First-principles data

DFT-r2SCAN predicts that NiRhPdSn (I-4m2, no. 119) has an absolute local spin moment on Ni including SOC of 0.77 Bohr magnetons and an absolute local spin moment on Rh including SOC of 0.18 Bohr magnetons.

DFT-r2SCAN predicts that LaNiRh2Ga4 (R-3m, no. 166) has a principal EFG component V_zz at the La site of 5.31 ×10²¹ V/m², a η_Q(La) of 0.00, an unsigned quadrupole coupling constant (QCC) of La of 26.5 MHz, a La NQR frequency ν_NQR (highest line) of 5.67 MHz, a principal EFG component V_zz at the Ni site of 0.50 ×10²¹ V/m² and a η_Q(Ni) of 0.00.

r²SCAN+rVV10 gives Ta2Se3 (C2/m) an ε″ (interband, 3 eV) of 6.1 and an ε″ (interband, 5 eV) of 9.5.

DFT-r2SCAN gives ScZrFeRh (P4mm) a number of 3d electrons per scandium atom in filled states of 1.8, an occupied Sc 3d band center relative to the Fermi level of -2.08 eV, a number of 4d electrons per zirconium atom in filled states of 3.1, an occupied Zr 4d band center relative to the Fermi level of -2.50 eV, a number of 3d electrons per iron atom in filled states of 7.0 and an occupied Fe 3d band center relative to the Fermi level of -1.47 eV.

DFT-HSE06 gives Tl2HfF6 (P-3m1, no. 164) a computed minimum direct band gap of 6.25 eV, a computed band gap with SOC of 5.80 eV and a computed lowest direct energy gap with spin–orbit effects of 5.99 eV.

r²SCAN + spin-orbit coupling gives C44H24N4 (P-1, no. 2) a spin splitting ΔE_VB of 0.00 meV, a valence-band spin-splitting strength α_v of 0.00 eV Å, a spin splitting of the conduction band of 0.00 meV and a conduction band spin splitting parameter α_c of 0.00 eV Å.

r²SCAN+rVV10 predicts that Cs5Ga3Se7 (C2/m) has an electron mass 4° off the a-axis of 0.73 m_e, an effective mass of electrons along the crystallographic b axis of 1.3 m_e and an effective electron mass at 4° to the ab-plane normal of 1.7 m_e.

r²SCAN+rVV10 predicts that C13H18BrNO2S (P-1, no. 2) has an atomic volume of 9.3 Å³ per atom.